With r²SCAN, we obtain for an O atom (neighbours Zn at 1.95 Å (which has 4 O), In at 2.10 Å (5 O), In at 2.20 Å (6 O); H at 2.30 Å; 2.3 Å from the defect) at interstitial H (charge 0; as H on metal; nearest metals Zn at 1.8 Å, Zn at 2.0 Å, In at 2.3 Å, Ga at 2.7 Å and Ga at 3.1 Å) in amorphous InGaZnO4 generated with a cooling rate of 270 K/ps (remark: a learned potential made the glass; this form is never the stable one in HSE06) a net s spin on the atom (in its PAW sphere) of 0.005 electrons and a net p spin on the atom (in its PAW sphere) of 0.183 electrons.